Simulation summary

CaTe2O5 in P21/c, monoclinic by r2SCAN+D3 → formation energy -1.79 eV per atom
colquiriite LiCaAlF6 by LDA → formation energy -3.83 eV per atom
θ-Fe4Al13 in C2/m, monoclinic by BLYP → formation energy -0.36 eV per atom
ZnMn2O4 in I41/amd, tetragonal by vdW-DF-cx → formation energy -1.71 eV per atom [experiment: formation enthalpy -1337 kJ/mol, or -1.9796 eV/atom (hetaerolite, 298.15 K)]
pyrite-type RhSe2 by r2SCAN0 → formation energy -0.60 eV per atom
LaTi2Al20 in Fd-3m, cubic by vdW-DF3-opt2 → formation energy -0.26 eV per atom
hexagonal InGaO3 in P63/mmc by HSEsol → formation energy -1.89 eV per atom
KAg2SbS4 in I-42m, tetragonal by vdW-DF2 → formation energy -0.48 eV per atom